First-principles data

Within DFT (PBE), a (110) slab of antifluorite Li2S (slab thickness = 6.1 Å) is found to have an electron affinity of 2.15 eV.